| Compound | Symmetry | Case | Method | Remark | Result |
|---|---|---|---|---|---|
| the aqueous cleavage of the Al-N bond of Al(OH)F(H2O)-NHAl(OH)2(H2O) (a cluster model of AlN) by F⁻ | - | 3 further explicit waters, etchant at 1 mol/L, a path on which the metal first binds the new group | LC-ωPBE-D3(BJ)/SMD//B3LYP-D4 | this method missed its lab check; includes the metal's uptake of water; the metal may hold too few waters; forms with a further bridge, which can be much lower, were left out | Gibbs free energy of association of the separated reactants into the reactant complex at 25 °C 1.5 kJ mol⁻¹; first transition-state free energy with respect to infinitely separated reactants (aluminum–fluorine bond formation and hydrogen transfer, 25 °C) 14.4 kJ mol⁻¹; ΔG of the intermediate vs. separated reactants (bond intact, new ligand other than H2O on the metal, 25 °C) -20.8 kJ mol⁻¹; Gibbs free energy of TS2 (Al–N bond cleavage) relative to the separated reactants at 25 °C 28.2 kJ mol⁻¹; free energy of the product complex with respect to the isolated reactants at 25 °C -60.3 kJ mol⁻¹ |
| bare β-Ga2O3(010) | - | band of the umbrella of CH3 bonded to Si (3 modes per cell) at the reacting site after the step SiMe3(NMe2) → SiMe3* + NMe2*, 1.4 nm² cell | rev-vdW-DF2 | such values missed their lab check in r2SCAN+rVV10; the product may have lower forms | intensity-weighted band centre (harmonic) 1235 cm-1 |
| polar orthorhombic (Pca21) HfO2 with Mg on 3.12% of the cation sites, compensating vacancies on 1.56% of the O sites and uncompensated vacancies on 1.56% of the O sites | - | stress-free, one quasi-random Hf31MgO62 cell | PBEsol | not checked against measurements | unit-cell parameter a 5.216 angstrom; b-axis length 5.011 angstrom; c 5.046 angstrom |
| amorphous In-Ga oxide (In:Ga = 2:1) | - | 13 O atoms (those within 4 Å of the defect) at an O vacancy (charge +2; the missing O was bonded to 2 In and 1 Ga; nearest metals Ga at 2.6 Å, In at 2.6 Å, In at 2.8 Å, In at 3.2 Å and In at 3.4 Å) | r2SCAN | not checked against measurements; a learned potential made the glass; includes a lasting rearrangement of the glass; without the cell's charged background, about 0.2 eV higher per unit of positive charge | site-averaged initial-state O 1s CLBE shift relative to the same sites without the defect 0.12 eV |
| zircon-type hafnium(IV) silicate | - | substitutional lanthanum impurity at the hafnium site neighboring a substitutional aluminum impurity at the silicon site, charge -1, spin 1/2, about C1 symmetry, nucleus: O with 1 Si at 1.64 Å and 2 Hf at 2.14 to 2.28 Å, 2.37 Å from the atom with the most spin | HSE06 | - | smallest-magnitude principal value of the ¹⁷O hyperfine tensor -6.32 MHz; ¹⁷O principal hyperfine coupling constant (middle by magnitude) -7.14 MHz; principal component of A(¹⁷O) with the largest absolute value -86.0 MHz; core correction A$_{1c}$ to the ¹⁷O Fermi-contact hyperfine coupling 22.0 MHz |
| α-cristobalite SiO$_{2}$(101), reconstructed and bearing NH$_{2}$, with 4.9 HCl nm⁻² adsorbed | - | reaction HCl(g) → HCl(surface, split or whole), lateral cell area of 1.63 nm² | RPBE//r2SCAN+rVV10 | not checked against measurements; the surface is metastable, as it has a lower form | cumulative average reaction energy up to this coverage, starting from zero -0.57 eV; mean reaction energy between 3.7 nm⁻² and this coverage -0.37 eV |
| β-Si3N4(0001) with 6.0 NH2 and 6.0 NH per nm² | - | reaction N-H* + Ga(NMe2)3 → N-Ga(NMe2)2* + HNMe2 (first ligand exchange), 1.50 nm² cell | transition-state theory on rev-vdW-DF2//r2SCAN+rVV10 | r2SCAN+rVV10 missed its lab check on barriers; the products lie above the transition state | decadic logarithm of the unimolecular rate constant (s⁻¹) for reaction of the adsorbed complex at 100 °C 6.7; decadic logarithm of the unimolecular rate constant (s⁻¹) for reaction of the adsorbed complex at 200 °C 8.0; decadic logarithm of the unimolecular rate constant (s⁻¹) for reaction of the adsorbed complex at 300 °C 8.8; decadic logarithm of the unimolecular rate constant (s⁻¹) for reaction of the adsorbed complex at 400 °C 9.4 |
| ferroelectric orthorhombic hafnium(IV) oxide | - | substitutional yttrium impurity at the hafnium site neighboring a substitutional yttrium impurity at the hafnium site, charge -1, spin 1/2, about C1 symmetry, nucleus: Hf with 7 O at 2.05 to 2.21 Å, 2.15 Å from the atom with the most spin | r2SCAN on HSE06 geometries | this charge is never the stable one; the electron may be partly the host's own | local spin population from Voronoi analysis -0.016 electrons |
| amorphous InGaZnO$_{4}$ with a surface OH density of 6.9 nm⁻² | - | reaction O-H* + SiHCl3 → O-SiHCl2* + HCl (first ligand exchange), periodic cell with a 1.16 nm² cross section | HSE06-D3(BJ)//r2SCAN+rVV10 | r2SCAN+rVV10 missed its lab check on barriers; a higher saddle may lie on the way; one patch of a glass that a learned potential made; other bonds change too | forward barrier from the adsorbed state 0.93 eV; overall E$_{a}$ (max. rise from any state to a later state, incl. desorption) 0.93 eV |
| adsorbate-free Cu (111) facet | - | surface Cu atom (bonded to 9 Cu, and to Cl of the adsorbate; level with the adsorbate-free surface's top heavy atom; one of 3 alike) beside the adsorbed product of the step TaCl5 → TaCl4* + Cl*, 1.14 nm⁻² coverage | RPBE ΔSCF on r2SCAN+rVV10 geometries | its lab check passed, but had no case like this; the product may have lower forms | Cu 2p3/2 binding energy (referenced to the Fermi level, calibrated to one measured line) 932.61 eV; Cu 2p3/2 binding energy shift relative to the substrate peak -0.20 eV |
| amorphous In-Ga-Zn-O (In:Ga:Zn = 1:2:1) | - | O atom (bonded to 2 Ga and 1 Zn; 3.90 Å from the defect) at an O vacancy holding two H (charge +2; as one H on metal and a hydroxyl; the missing O was bonded to 2 In, 1 Ga and 1 Zn; nearest metals Zn at 2.0 Å, In at 2.2 Å, In at 2.3 Å, Ga at 2.5 Å and In at 3.4 Å) | HSE06 on r2SCAN geometries | such values missed their lab check; a learned potential made the glass | ¹⁷O quadrupole coupling C_Q (eQV_zz/h) 5.18 MHz |
| H/GaAs(110) with 17.7 H atoms nm⁻² adsorbed on the originally clean surface | - | reaction H(g) → H(surface), lateral cell area of 1.35 nm² | HSE06//r2SCAN+rVV10 | r2SCAN+rVV10 missed its lab check on metals; a rebuilt layer, which a real surface needn't reach | cumulative average reaction energy up to this coverage, starting from zero -2.15 eV |
| Co | Fm-3m | free-standing 0.87 nm diameter [110] nanowire, 14 atoms per repeat | PBEsol | a lower magnetic state may have been missed | largest local magnetic moment on any atom 1.80 Bohr magnetons; minimum atomic magnetic moment m$_{min}$ (negative when opposite to the largest moment) 1.63 Bohr magnetons; sum of local magnetic moments per 14-atom cell 24.00 Bohr magnetons |
| gas-phase oxidative addition Mo(EtCp)2 + CH3CH2I → Mo(C2H5)(EtCp)2I | - | - | PW6B95-D3(BJ)//ωB97X-D3(BJ) | the same calculation in ωB97M-V missed its lab check on transition metals' reaction enthalpies | ΔH of reaction at 298 K -172.4 kJ mol⁻¹ |
| fluorinated α-Al2O3(0001), with 10.2 F per nm² | - | ligand transfer F* + AlCl2(CH3) → Cl* + AlFCl(CH3), which hands Cl to a top Al atom (originally bonded to 2 O and 2 F), 1.37 nm² cell | r2SCAN+rVV10 | the starting site has a lower form | QTAIM charge of the reacting F atom in the transition state -0.93 e; QTAIM charge of the reacting Cl atom in the transition state -0.81 e |
| the reaction HCl* → Cl* + H* on Si-terminated CoSi2(111) precovered with 5.4 N per nm² | - | 1.12 nm² cell | r2SCAN+rVV10//rev-vdW-DF2 | the same calculation in rev-vdW-DF2 missed its lab check on clean surfaces' barriers; the surface itself rearranges; counts from the reactant's rearranged layer; may include a further rebuilding of the surface; the layer is metastable | transition-state energy referenced to the vapor-phase reactant -0.06 eV; ΔE$_{a}$,app (covered − clean), with gas-phase reference states -0.06 eV |
| w-GaN:In with In at 8.33% of cation sites | - | -1% biaxially strained (0001) film, disorder represented by a single Ga$_{44}$In$_{4}$N$_{48}$ SQS, concerted polarization flip through the flat-layered hexagonal structure | r2SCAN | not checked against measurements | energy barrier for polarization reversal 604.2 meV per formula unit; relative energy of the reversed state (initial state = 0, dopants not redistributed) 0.0 meV per formula unit; P$_{s}$ along c (ΔP/2) 134.7 μC cm⁻² |
| amorphous In-Ga-Zn-O (In:Ga:Zn = 1:3:2) | - | O atom (bonded to 2 Ga and 2 Zn; 3.99 Å from the defect) at interstitial H (charge +1; as a hydroxyl; nearest metals Zn at 2.3 Å, Ga at 2.3 Å, Zn at 2.8 Å, Ga at 2.9 Å and Ga at 3.0 Å) | HSE06 on r2SCAN geometries | such values missed their lab check; a learned potential made the glass; includes a lasting rearrangement of the glass; the sign means little, as η is near 1 | ¹⁷O quadrupole coupling C_Q (eQV_zz/h) 3.37 MHz |
| (0001) LaF$_{3}$ | - | ligand transfer F* + SiF2Cl2 → Cl* + SiF3Cl, which hands Cl to a top La atom (originally bonded to 9 F), lateral cell area of 1.33 nm² | RPBE//r2SCAN+rVV10 | r2SCAN+rVV10 missed its lab check on barriers; a higher saddle may lie on the way; other bonds change too; the saddle covers only a later part of the step | ΔE$_{TS}$ (relative to the separated reactants) 0.58 eV |
| HfZrO$_{4}$ (hafnium zirconate) | Pc | substitutional lanthanum impurity at the hafnium site, polar orthorhombic phase, Hf and Zr in alternate (001) planes, charge +1, spin 1, about C1 symmetry, nucleus: Zr with 7 O at 2.03 to 2.28 Å, 8.3 Å from the atom with the most spin | PBEsol on HSE06 geometries | a lower, rearranged state exists; the defect's images may have set the spin's place | quadrupolar coupling constant of ⁹¹Zr 23.1 MHz; local spin population from Voronoi analysis 0.008 electrons |
| SiHCl2 adsorbed on Si-terminated IrSi(011) (axes b < a < c) precovered with 2.5 CH2CHCH2 per nm² | - | simulation cell of 1.57 nm² in the surface plane | optB88-vdW//rev-vdW-DF2 | the same calculation in rev-vdW-DF2 missed its lab check on clean surfaces | formation energy relative to HCl(g), SiH$_{4}$(g) and H$_{2}$(g) -2.83 eV |
| tetragonal strontium titanium trioxide | I4/mcm | substitutional chromium impurity at the titanium site, charge 0, spin 1, about C1 symmetry, nucleus: O with 1 Ti at 1.89 Å, 1 Cr at 2.01 Å and 2 Sr at 2.65 to 2.67 Å, 2.01 Å from the atom with the most spin | r2SCAN on HSE06 geometries | some of the distortion may be the host's own | nuclear quadrupole coupling constant of ¹⁷O -2.13 MHz; local spin population from Voronoi analysis 0.001 electrons |
| AlN(0001) with 0.75 ML NH$_{2}$ and 0.25 ML NH$_{3}$ on top Al sites | - | recoil ejection of NH3 from the surface, recoil: 2.618 eV to whole NH$_{3}$, direction: outward normal, surface attachment: 1 N-Al bond, depth of group's N below highest atom: 0.61 Å, cell: 1.00 nm², temperature: 0 K, one trajectory | r2SCAN molecular dynamics | may be off, as the trajectory didn't conserve energy well | maximum atomic displacement in the slab as the NH$_{3}$ clears the surface 0.70 angstrom |
| reaction CuI* + H* → Cu* + HI* on Al-terminated θ-CuAl2(001) precovered with 19.2 H per nm² | - | simulation cell of 1.46 nm² in the surface plane | harmonic transition-state theory on r2SCAN+rVV10//rev-vdW-DF2 | the same calculation in rev-vdW-DF2 missed its lab check on clean surfaces' barriers; the surface itself rearranges; the layer rearranges into a higher form than its reference, and a lower one may exist; the path's real top is probably higher; only an estimate, as no saddle converged | base-10 logarithm of the per-site reverse rate constant in s⁻¹ at 300 °C and unit coverages 6.1 |
| the reaction Ru(dmbd)(CO)3* → Ru(CO)3* + dmbd* on Ru(10-15) precovered with 5.9 CO per nm² | - | 1.69 nm² cell, dmbd: 2,3-dimethylbutadiene | harmonic transition-state theory on RPBE//rev-vdW-DF2 | any barrier to entering the layer is left out; no saddle was found on the path; may be too fast, as any rise to the separated fragments isn't counted | log10 of the unblocked reaction probability per gas-surface encounter at 300 °C (no blocking by the layer) -9.8 |
| bare (111)-oriented Al | - | band of the skeletal bend at C bonded to Mo and O (mixed with the skeletal bend at Mo bonded to three Al and five C; the 3rd highest in wavenumber of 4 such; 2 modes per cell) at the reacting site after the step Mo(CO)6 → Mo(CO)5* + CO*, lateral cell size 1.1 nm² | PBEsol | not checked against measurements; the product may have lower forms | IR intensity per cell with the field normal to the surface 0.0 km/mol |
| elementary step SiHCl$_{3}$(ads) → SiCl$_{3}$(ads) + H(ads) on PF$_{3}$-precovered (2.9 nm⁻²) δ-Ni$_{2}$Si(100) with Ni termination, indexed in the b < a < c setting | - | simulation cell of 1.05 nm² in the surface plane | rev-vdW-DF2 | this method missed its lab check on clean surfaces' barriers; the layer rearranges into a higher form than its reference, and a lower one may exist | E$_{a}$ of the reverse step, with the products adsorbed apart as the reference 0.57 eV; transition-state energy referenced to the vapor-phase reactant -1.19 eV; ΔE$_{a}$,app (covered − clean), with gas-phase reference states 0.34 eV |
| orthorhombic Hf$_{0.5}$Zr$_{0.5}$O$_{2}$ film between (001)-oriented tungsten electrodes | - | Zr atom (bonded to 4 O at 1.99 to 2.34 Å and 1 N at 2.11 Å; bonded to the added N; 2.3 Å into the orthorhombic Hf0.5Zr0.5O2 from the electrode's outer plane that the polarization points away from) at N on O's site (1.8 Å into the orthorhombic Hf0.5Zr0.5O2 from the electrode's outer plane that the polarization points away from) in a stack | PBEsol ΔSCF on r2SCAN geometries | atoms' shifts narrowly missed their lab check; one small model of the interface; a final state screened by an electron from the metal, up to 1 eV under the poorly screened one; the oxide's binding energies are probably too high | Zr 3d binding energy relative to gas-phase ZrF$_{4}$ (solid referenced to the Fermi level, gas to the vacuum level) -9.70 eV |
| 3C-carborundum | F-43m | carbon on the silicon site neighboring a substitutional aluminum impurity at the silicon site, 3C phase, 0 charge state, spin-1/2 state, near-Cs symmetry | DD-PBE0 on HSE06 geometries | - | summed spin population Σρ(Al) 0.05 electrons; summed spin population Σρ(C) 0.90 electrons; summed spin population Σρ(Si) 0.05 electrons |
| amorphous In-Zn oxide (In:Zn = 5:1) | - | In atom (neighbours O at 2.14, 2.19, 2.23, 2.27 and 2.50 Å; H at 1.79 Å; nearest metal In at 3.30 Å; 1.79 Å from the defect) at interstitial H (charge -1; as H on metal; nearest metals In at 1.8 Å, In at 2.2 Å, In at 2.8 Å, In at 3.0 Å and In at 3.3 Å) | r2SCAN | such values missed their lab check, which had only other elements; a learned potential made the glass; the structure isn't a minimum in HSE06; usually not the lowest form at this charge | ¹¹⁵In nuclear quadrupole coupling constant (C_Q) -342 MHz; asymmetry parameter of the nuclear quadrupole interaction 0.07 |
| (100) ScF$_{3}$ at the fivefold site | - | top Sc atom (originally bonded to 5 F) carrying 1 THF, lateral cell area of 1.62 nm² | r2SCAN+rVV10 | includes a rearrangement of the surface | Bader atomic charge of Sc 2.27 e; total ligand charge by Bader partitioning 0.11 e; outward shift of the Sc atom 0.11 angstrom; d$_{min}$(Sc–surface) 2.00 angstrom; number of bonds still linking the Sc atom to the surface 5 |
| GaN(0001), with OH on three in four of the top Ga atoms and H2O on the rest, after adsorbing 1.9 HF per nm² | - | reaction HF(g) → HF(surface, split or whole), 1.05 nm² cell | HSE06//r2SCAN+rVV10 | not checked against measurements; a rebuilt layer, which a real surface needn't reach; the polar slab has an unscreened field; the starting surface has a lower form | cumulative average reaction energy up to this coverage, starting from zero -1.61 eV |